First-principles data

[ωB97X-D3(BJ)] gaseous Ni(CO)2(PF3)⁺, doublet, cation of: dicarbonyl(trifluorophosphine)nickel: r(Ni-C) (center to ligand) = 1.951 Å, r(Ni-P) = 2.265 Å, θ_C-Ni-C = 156 degrees, bond angle ∠(C–Ni–P) = 102 degrees